formula, space group, theory, remark, result
RbNaSeO4, P63, DFT-r2SCAN, -, volume 19 Å³/atom
tetragonal PrIr4B4, "P42/n, No. 86", DFT-r2SCAN, -, unscreened Drude plasma energy 2.44 eV; minimum unscreened plasma energy over polarizations 1.68 eV; lowest plasmon energy 19.09 eV; solar absorptance at zero transmittance 50 %; light transmittance τ_v of a 10 nm layer 23 %; hyperbolic spectral bandwidth Δ(ħω) 0.00 eV
orthorhombic Mg14TiVO16, "Pmmm, No. 47", r2SCAN+U, -, valence-band separation E_v1 − E_v2 within the VBM spin channel 0.00 eV
monoclinic Sr6Sb2AsSe, "P21/c, No. 14", r2SCAN+rVV10, -, mean atoms-in-molecules (AIM) charge on Sr 1.37 e; mean atoms-in-molecules (AIM) charge on Sb -2.20 e; mean atoms-in-molecules (AIM) charge on As -2.15 e; mean atoms-in-molecules (AIM) charge on Se -1.66 e
monoclinic Na3Ac2NpTe6, "C2/m, No. 12", r2SCAN+rVV10, -, calculated E_g (direct) 1.47 eV; calculated energy gap including spin-orbit interaction 1.17 eV
monoclinic Fe2SbCl8, "C2/m, No. 12", r2SCAN+U+rVV10, -, calculated band gap E_g 0.3 eV
SrCa5Te6, C2/m, r2SCAN+rVV10, -, conduction-band density-of-states effective mass 0.93 m₀; CB effective density of states at 300 K 2.3e+19 per cm³; spacing of the two lowest CBs 0.51 eV; hole eff. mass 0.61 m₀; density of states effective mass of holes 1.1 m₀; N_V (300 K) 2.8e+19 per cm³
cubic ScMgAuZn, "F-43m, No. 216", DFT-r2SCAN, -, bulk modulus 90 GPa
monoclinic K2Al2O3F2, "C2/m, No. 12", DFT-HSE06, -, calculated E_g (direct) 5.83 eV; calculated energy gap including spin-orbit interaction 5.83 eV
tetragonal Sc4Zr5, "I4/mmm, No. 139", DFT-r2SCAN, -, interband imaginary permittivity ε″ at 0.5 eV 100; interband imaginary permittivity ε″ at 0.75 eV 55; interband imaginary permittivity ε″ at 1 eV 39; interband imaginary permittivity ε″ at 1.25 eV 31; interband imaginary permittivity ε″ at 1.5 eV 24; interband imaginary permittivity ε″ at 2 eV 15
Y7Ga2Te2, Imm2, DFT-r2SCAN, "metallic, and in good metals electrons carry most of the heat", "B/G 1.77; longitudinal wave speed c_L 4.40 km s⁻¹; transverse speed of sound 2.50 km s⁻¹; mean sound speed 2.78 km s⁻¹; T_D 272 K; κ_L,min 0.57 W/(m K)"
SrAg2ZrF8, Pmmm, DFT-r2SCAN, -, bulk modulus 73 GPa
Bi2Sn5S8, P-3m1, r2SCAN+rVV10, -, E_form -0.4 eV per atom
tetragonal Rb3AuCl2, "I4/mmm, No. 139", r2SCAN+rVV10, -, in-plane (ab) electron effective mass 0.33 m₀
tetragonal Ca2Sb, "P4/nmm, No. 129", r2SCAN+rVV10, -, real part of the dielectric function at 633 nm 10; imaginary relative permittivity (2nk) at 633 nm 5.1
tetragonal RuIr4Ga5, "P4/mmm, No. 123", DFT-r2SCAN, -, N(E_F) 0.19 per eV per atom